First-principles data

| compound | symmetry | case | theory | remark | result |
|---|---|---|---|---|---|
| 4H-SiC | - | magnesium-on-silicon substitution adjacent to a scandium-on-silicon substitution, 4H polytype, charge +1, spin 2, on the hexagonal site of Si and the quasi-cubic site of Si, about Cs symmetry, nucleus: Si with 4 C at 1.86 to 1.89 Å, 5.98 Å from the atom with the most spin, mean of 2 alike | PBEsol on HSE06 geometries | the ground state is unsure; not a gapped ground state in this method | atomic spin population (Voronoi partitioning) 0.011 electrons |
| Hf1 O4 Si1 | No. 141 | fluorine-on-oxygen substitution adjacent to a hydrogen interstitial defect, charge +1, spin 1/2, about C1 symmetry, nucleus: F with 1 Si at 1.70 Å and 2 Hf at 2.28 to 2.60 Å, part of the defect, 2.01 Å from the atom with the most spin | HSE06 | this charge is never the stable one | atomic spin population (Voronoi partitioning) 0.057 electrons; net s-electron spin within the atom's projector augmented-wave sphere 0.004 electrons; integrated p spin density inside the atomic PAW sphere 0.047 electrons |